Simulation summary

r2SCAN+rVV10 run on monolayer of GeTe isostructural with SnS, relaxed from a polar start (remark: not checked against measurements) finished: minimum Ge–Te distance for 5-fold coordinated Ge = 2.71 Å, largest Ge-Te separation within the 5-atom coordination shell of Ge = 3.31 Å